First-principles data

Crystal; Symmetry; Case; Functional; Remark; M_tot per cell [Bohr magnetons]; Maximum spin magnetic moment on a single atom [Bohr magnetons]
trigonal InAl₅N₆; P3m1, #156; germanium substitutional on aluminum (Ge_Al) (site 1 of 5), dopant: Ge, 6.67%; DFT (r2SCAN); doubtful; 0.124; 0.009
monoclinic ordered Sn₀.₅Si₀.₅O₂; Pc, #7; nitrogen substitutional on oxygen (N_O) (site 3 of 4), dopant: N, 12.5%; DFT-PBEsol; -; 1; 0.570
beta-Ge₃N₄; P6₃/m, #176; carbon substitutional on nitrogen (C_N) (site 1 of 2), substituted fraction x = 1/24; DFT (r2SCAN); -; 1; 0.466
rhombohedral ScInAl₂S₆; R3, #146; germanium substitutional on aluminum (Ge_Al) (site 1 of 2), substituted fraction x = 1/8; PBE0; -; 1; 0.199
TlAlF4; I4/mcm; Si substituting for Al, 1 in 4; RPBE; doubtful; 0.287; 0.062
trigonal ordered Ge₀.₃₇₅Si₀.₆₂₅; P3m1, #156; neutral vacancy on the silicon sublattice (V_Si) (site 4 of 5), periodic cell with 32 atoms; DFT (r2SCAN); doubtful; 0.111; 0.021
Ga2SeS; R3m; Cd substituting for Ga (next to 1 Ga and 3 S), 12.5% Cd; PBE+D3(BJ); doubtful; 0.338; 0.042
Ag2ZnSnS4; Pmn21; As substituting for S (site 1 of 3), 1 in 16; DFT (r2SCAN); -; 1; 0.228